Simulation summary

With GGA-PBEsol, we obtain for BaAl<sub>2</sub>SnO<sub>6</sub> (space group I-42m) a calculated band gap of 0.83 eV.
Calculations on SnWTe<sub>4</sub> (space group P-6m2) (+3% isotropic strain within the (0001) plane) with rev-vdW-DF2 yield a calculated band gap of 0.00 eV.
With GGA-PBE, we obtain for InAlO<sub>3</sub> (space group R3c) (constrained to the BiAlO<sub>3</sub> lattice) a calculated band gap of 1.94 eV.
With GLLB-SC, we obtain for an atomically thin sheet of BiSbTe<sub>3</sub> a calculated band gap of 1.48 eV.